Ti3PtSr4O12 in P4/m
functional: r2SCAN shifted to the HSE06 gap
refractive index at long wavelengths: 2.29
electronic permittivity: 5.23
refractive index at 589 nm: 2.39
birefringence at long wavelengths: 0.003
birefringence at 589 nm: 0.000
Abbe number: 17

UNiBiO6 in P-3
functional: r2SCAN+U shifted to the HSE06 gap
refractive index at long wavelengths: 2.51
electronic permittivity: 6.29
refractive index at 589 nm: 2.67
birefringence at long wavelengths: 0.038
birefringence at 589 nm: 0.835
onset of direct absorption at 1 per μm: 1.77 eV

AlRbSiO4 in Pna21
functional: r2SCAN shifted to the HSE06 gap
refractive index at long wavelengths: 1.53
electronic permittivity: 2.36
refractive index at 589 nm: 1.54
birefringence at long wavelengths: 0.005
birefringence at 589 nm: 0.005
Abbe number: 76
experimental value: refractive index = 1.526 (at 589 nm, along c)

Rb6VCl8 in Fm-3m
functional: r2SCAN+U+rVV10 shifted to the HSE06 gap
refractive index at long wavelengths: 1.55
electronic permittivity: 2.40
refractive index at 589 nm: 1.57
Abbe number: 47
onset of direct absorption at 1 per μm: 5.61 eV
calculated onset above band gap: 2.07 eV

Ruddlesden–Popper TiNdNaO4 in P4/nmm
functional: r2SCAN shifted to the HSE06 gap
refractive index at long wavelengths: 2.00
electronic permittivity: 3.99
refractive index at 589 nm: 2.04
birefringence at long wavelengths: 0.063
birefringence at 589 nm: 0.062
Abbe number: 33

MgSrBr4 in P2/m
functional: r2SCAN+rVV10 shifted to the HSE06 gap
refractive index at long wavelengths: 1.79
electronic permittivity: 3.19
refractive index at 589 nm: 1.82
birefringence at long wavelengths: 0.042
birefringence at 589 nm: 0.046
Abbe number: 35

UHSBr in R3m
functional: r2SCAN+rVV10 shifted to the HSE06 gap
refractive index at long wavelengths: 2.72
electronic permittivity: 7.39
refractive index at 589 nm: 3.21
birefringence at long wavelengths: 0.793
birefringence at 589 nm: 1.348
onset of direct absorption at 1 per μm: 2.70 eV

VNiRb2S4 in Fddd
functional: r2SCAN+rVV10 shifted to the HSE06 gap
refractive index at long wavelengths: 2.30
electronic permittivity: 5.27
refractive index at 589 nm: 2.42
birefringence at long wavelengths: 0.405
birefringence at 589 nm: 0.982
onset of direct absorption at 1 per μm: 2.05 eV